## Sr₂AsBr (No. 166)
PET-OMAD-S (machine-learned potential) results
elastic stiffness constant C44: 17.28 GPa
Poisson's ratio from the Hill-averaged bulk and shear moduli: 0.240
polycrystalline longitudinal sound velocity: 3.485 km s⁻¹
transverse sound velocity vt of the polycrystalline aggregate: 2.039 km s⁻¹
Debye characteristic temperature from elastic data: 212.2 K

## ScZrV₂As₂ (No. 107)
r2SCAN results
frequency of the lowest Γ-point optical mode (negative values denote imaginary frequencies): 136.2 1/cm

## Ta₂RuCu (No. 65)
GAM results
average volume per atom: 15.6 Å³/atom

## KLaSeTe (No. 160)
r2SCAN results
density: 4.473 g/cm^3
mean nearest-neighbour (NN) spacing: 3.189 Å
lattice constant a: 4.566 Å
lattice constant c: 23.72 Å
average K-site bond length (6 nearest neighbors): 3.466 Å